compound, case, functional, remark, "ε(0/-1) − E_VBM, 4H-SiC [eV]"
Si dangling bond (backed by three C) with added O near the interface of nitrided SiO2 on the polar faces of 4H-SiC, "0.7 Å deep on the 4H-SiC side of interface 1, nitrided SiO2/Si-face 4H-SiC(0001)", HSE06, one site in one model; one charge is only metastable; a lower structure may be missing; the passivant also bonds to other atoms; this method missed its lab check, -0.30